DFT results

- the aqueous cleavage of the Si-N bond of Si(NH2)F2-N(SiH3)2 (a cluster model of silicon nitride) by H2PO4⁻, 3 further explicit waters, etchant at 1 mol/L, associative path: r2SCAN-D4/SMD//B3LYP-D4 (remark: this method missed its lab check; rough, as its top isn't a saddle; ωB97M-V's Si-N barriers are far below those from measured etch rates) Δ‡G at 25 °C (greatest increase from the reactants or any preceding local minimum) 26.6 kJ/mol, per-bond log10 TST rate (rate in s⁻¹) for 1 M etchant at T = 25 °C 8.1
- NH3-promoted Si–N hydrolysis of the silicon nitride model cluster Si(NHSiH3)(NH2)2-NH2 in water, 3 extra explicit H2O, [etchant] = 1 M, associative pathway: ωB97M-V/SMD//B3LYP-D4 (remark: this method missed its lab check; ωB97M-V's Si-N barriers are far below those from measured etch rates) Δ‡G at 25 °C (greatest increase from the reactants or any preceding local minimum) 68.9 kJ/mol, per-bond log10 TST rate (rate in s⁻¹) for 1 M etchant at T = 25 °C 0.7, log_10 of the per-bond second-order Eyring rate constant (M⁻¹ s⁻¹) at 25 °C in the dilute limit 0.7
- the aqueous cleavage of the Al-N bond of Al(OH)2(H2O)-NH2 (a cluster model of AlN) by HBr, 3 further explicit waters, etchant at 1 mol/L, its parts already together, an alternative to the lowest path found, direct path with no adduct: ωB97M-V/C-PCM//B3LYP-D4 (remark: this method missed its lab check; the metal has fewer neighbors than in many solids, so may react far more easily than its film; the metal may hold too few waters; ωB97M-V's barriers on metals are below measured ones) Δ‡G at 25 °C (greatest increase from the reactants or any preceding local minimum) 54.5 kJ/mol
- aqueous-phase scission of the aluminum–nitrogen bond in AlCl2(H2O)-NH2 (a molecular model for AlN) by the OH⁻ ion, with 3 extra water molecules treated explicitly, 1 mol L⁻¹ etchant, via hydrolysis: PBE0-D3(BJ)/SMD//B3LYP-D4 (remark: this method missed its lab check; the metal has fewer neighbors than in many solids, so may react far more easily than its film; the metal may hold too few waters; ωB97M-V's barriers on metals are below measured ones) Δ‡G at 25 °C (greatest increase from the reactants or any preceding local minimum) 29.5 kJ/mol, per-bond log10 TST rate (rate in s⁻¹) for 1 M etchant at T = 25 °C 7.6
- aqueous hydrolysis of the silicon model compound SiH(SiH3)2-SiH3 at the Si-Si bond, extra explicit H2O: 6, medium: pure water, mechanism: associative: LC-ωPBE-D3(BJ)/SMD//B3LYP-D4 (remark: this method missed its lab check) Δ‡G at 25 °C (greatest increase from the reactants or any preceding local minimum) 149.5 kJ/mol, log10 k (Eyring, per bond, k in s⁻¹, 25 °C, pure water) -13.4
- aqueous Al-N scission with the HF/H3O⁺ pair as the etchant (Al(OH)F(H2O)-NHAl(OH)2(H2O) cluster for AlN), pathway with the new ligand coordinating to the metal first, 3 additional explicit waters, preformed etchant complex at 1 mol/L: ωB97M-V/C-PCM//B3LYP-D4 (remark: this method missed its lab check; the metal has fewer neighbors than in many solids, so may react far more easily than its film; the metal may hold too few waters; ωB97M-V's barriers on metals are below measured ones; forms with a further bridge, which can be much lower, were left out) Δ‡G at 25 °C (greatest increase from the reactants or any preceding local minimum) 54.7 kJ/mol, lg(k/s⁻¹) per bond from Eyring theory at 25 °C and c(preassociated etchant) = 1 mol/L 3.2
- H3PO4-mediated Si–O bond hydrolysis in Si(OSiH3)(OH)2–OH (SiO2 cluster model) in water, plus 3 explicit H2O, etchant conc. 1 M, proceeding associatively on a path other than the lowest found: r2SCAN-D4/SMD//B3LYP-D4 (remark: this method missed its lab check; the vibrations don't confirm a saddle) Δ‡G at 25 °C (greatest increase from the reactants or any preceding local minimum) 71.5 kJ/mol
- reaction of the F⁻ anion with Zr(OH)3–OZr(OH)3 (model compound for ZrO2) that cleaves the Zr–O linkage in water, explicit solvation +1 H₂O, etchant 1 mol·L⁻¹, initial binding of the incoming group at the metal: r2SCAN-D4/SMD//B3LYP-D4 (remark: this method missed its lab check; the metal has fewer neighbors than in many solids, so may react far more easily than its film; the metal may hold too few waters; with so few waters the barrier may be far off; ωB97M-V's barriers on metals are below measured ones; forms with a further bridge, which can be much lower, were left out) Δ‡G at 25 °C (greatest increase from the reactants or any preceding local minimum) 58.1 kJ/mol, per-bond log10 TST rate (rate in s⁻¹) for 1 M etchant at T = 25 °C 2.6